Simulation summary

The point defect Hf_{B} in zinc-blende boron arsenide (charge +1, Hf relaxed off the site) was studied in r²SCAN, where its hafnium–arsenic separation (3 closest As atoms neighbouring Hf or its initial position) equals 2.42 Å, its longitudinal force constant between Hf and each of the 3 nearest As atoms neighboring it or its starting site equals 16.2 eV/Å², its hafnium–boron separation (3 closest B atoms neighbouring Hf or its initial position) equals 2.67 Å, its longitudinal force constant between Hf and each of the 3 nearest B atoms neighboring it or its starting site equals 1.5 eV/Å², its Hf–As distance (4th nearest As among the neighbors of Hf and of its original site) equals 2.88 Å and its stretching constant k(Hf–As) for the 4th nearest As among atoms neighboring Hf or its starting site equals 2.4 eV/Å².